Simulation summary

optB88-vdW//rev-vdW-DF2 predicts that MoOCl₄ on Mo(110) (remark: the same calculation in rev-vdW-DF2 missed its lab check; some starts fell apart, so it may be short-lived) has an E_ads (negative if bound) of -5.98 eV and a formation energy taking Mo(s), HCl(g), H₂O(g) and H₂(g) as the reference states of -7.14 eV. ωB97M-V//r²SCAN+rVV10 predicts that SiHCl3 adsorbed on Ge(100)-(2×1), with one Cl on each dimer atom (coverage 0.78 per nm², intact) (remark: not checked against measurements) has an adsorption energy E_ads (negative = exothermic) of -0.32 eV. HSE06-D3//r²SCAN+rVV10 gives Ta(NMe2)5 adsorbed on β-Si3N4(0001) with 6.0 F and 6.0 NH per nm² (coverage 0.67 per nm², intact) (remark: not checked against measurements) an adsorption energy E_ads (negative = exothermic) of -0.79 eV. r²SCAN+rVV10 gives the SiH₂I₂/Si(100) adsorption system, bare p(2×2) substrate with buckled dimers (coverage 0.85 per nm², intact) (remark: this method missed its lab check; at best metastable, as a reacted form is lower in r2SCAN+rVV10) an adsorption energy E_ads (negative = exothermic) of -0.82 eV. ωB97M-V//r²SCAN+rVV10 predicts that CF₂ on Si-CH₃-terminated α-cristobalite SiO₂(101) (4.9 Si-CH₃ per nm²) (coverage 0.61 per nm², intact) (remark: not checked against measurements; at best metastable, as a reacted form is lower in r2SCAN+rVV10) has an adsorption energy E_ads (negative = exothermic) of -0.19 eV. r²SCAN+rVV10//rev-vdW-DF2 gives PF3 adsorbed on Al/Ni-terminated NiAl(110) (remark: the same calculation in rev-vdW-DF2 missed its lab check) an E_ads (negative if bound) of -1.39 eV and a formation energy relative to HF(g), PH₃(g) and H₂(g) of -2.78 eV. r²SCAN+rVV10 predicts that Si(nPr)(OMe)3 adsorbed on TiN(111), with a full layer of NH in the places of the next N (coverage 0.68 per nm², intact) (remark: not checked against measurements; an idealized termination) has an adsorption energy E_ads (negative = exothermic) of -0.76 eV. RPBE-D3//r²SCAN+rVV10 predicts that Zr(NMe2)4 adsorbed on fluorinated monoclinic ZrO2(-111), with 18.0 F per nm² (coverage 0.75 per nm², intact) (remark: not checked against measurements; the surface is metastable, as it has a lower form; a bond of the surface opens) has an adsorption energy E_ads (negative = exothermic) of -2.08 eV.